Computed values

## amorphous Ga-Zn-O with Ga:Zn = 1:2, Ga atom (neighbours O at 1.79, 1.83 and 1.88 Å; nearest metal Zn at 3.03 Å; 1.58 Å from the defect) with the most spin in its sphere at an O vacancy (charge +1; the missing O was bonded to 1 Ga and 3 Zn; nearest metals Ga at 1.6 Å, Zn at 2.0 Å, Zn at 2.2 Å, Zn at 2.3 Å and Zn at 3.2 Å)
HSE06 on r²SCAN geometries results
remark: not checked against measurements; a learned potential made the glass; this method's Ga and In couplings were 30 to 70% too small in two measured radicals; the isotropic part lacks core polarization; this form is never the stable one in HSE06
⁶⁹Ga isotropic hyperfine coupling constant: 1716 MHz
smallest-magnitude principal component of the ⁶⁹Ga HFC tensor: 1640 MHz
principal ⁶⁹Ga hyperfine coupling constant of intermediate magnitude: 1641 MHz
⁶⁹Ga HFC tensor principal value of greatest magnitude: 1866 MHz

## alpha-cristobalite SiO2 (101) surface, single silanol coverage 4.9 /nm², reaction O-BCl2* + H2O + H2O → O-BCl(OH)* + HCl + H2O (co-reactant's ligand exchange; following O-H* + BCl3 → O-BCl2* + HCl; the grafted B is bonded to one O of the surface), A = 1.63 nm² per surface cell
transition-state theory on HSE06-D3(BJ)//r²SCAN+rVV10 results
remark: r2SCAN+rVV10 missed its lab check on barriers; the products lie above the transition state
log10 of the rate constant in s⁻¹ from the adsorbed state at 100 °C: 9.3
log10 of the rate constant in s⁻¹ from the adsorbed state at 200 °C: 10.1
log10 of the rate constant in s⁻¹ from the adsorbed state at 300 °C: 10.6
log10 of the rate constant in s⁻¹ from the adsorbed state at 400 °C: 10.9

## removal of one iodine atom from an isolated IrI4 molecule to leave IrI3
PBE0-D3(BJ)//ωB97X-D3(BJ) results
remark: not checked against measurements; a ground state's spin is unsure
bond dissociation energy (BDE) at 0 K: 2.07 eV

## heavily silicon-doped GaN (P63mc, 6.25% of the gallium replaced, 2.7×10²¹ dopant atoms/cm³), neutral dopants in a periodic supercell, undoped r2SCAN lattice parameters, without SOC
LAK on r²SCAN geometries results
remark: not checked against measurements; the Fermi level is uncertain
electron Fermi energy referenced to the conduction band edge: 1.799 eV

## zinc-blende SiGe, B-for-Ge substitution next to H in an interstitial position, an ordered alloy, charge -1, spin 1/2, about C3v symmetry, nucleus: Si with 4 Ge at 2.40 Å, 8.09 Å from the atom with the most spin, mean of 3 alike
r²SCAN on HSE06 geometries results
remark: this charge is never the stable one; probably depends on the cell's size
local spin population from Voronoi analysis: 0.012 electrons

## C2H4 adsorbed on N-terminated ε-TaN(10-11)
detailed balance with unit sticking on r²SCAN+rVV10//rev-vdW-DF2 results
remark: the same calculation in rev-vdW-DF2 missed its lab check on binding energies
lg(k_des/s⁻¹) at T = 200 °C: -8.1
lg(k_des/s⁻¹) at T = 300 °C: -3.8
lg(k_des/s⁻¹) at T = 400 °C: -0.8

## dissociative attachment process e + SiOFBr → Br⁻ + SiOF in the gas phase
CCSD(T)//ωB97X-D3(BJ) results
remark: not checked against measurements
thermodynamic threshold energy at 0 K: 0.40 eV

## Si substituting for Al at the coincidence interface of NiAl(110) with two sheets of graphene, 1 solute per 1.04 nm², 9:20 surface-cell coincidence, twist 30°, graphene strain 0.8% and -1.2%
rev-vdW-DF2 results
remark: the same calculation in r2SCAN missed its lab check; an idealized interface, with no sites tried inside the graphene
Rice-Wang ΔW_sep per solute, solute retained on the cleaved NiAl surface (< 0 embrittling): 0.02 eV